First-principles data

DFT (r2SCAN) predicts that Mo replacing Pd (site 1 of 2) in Pd4PtSe8 (R-3m) (with 25% molybdenum) has a lattice constant a of 7.228 Å, a lattice constant c of 18.15 Å and a change in volume per atom of -2.925 %.

DFT (r2SCAN) predicts that Y5Co2Cu (Fmmm) has a lattice constant a of 10.32 Å, a lattice constant b of 10.32 Å and a lattice constant c of 13.86 Å.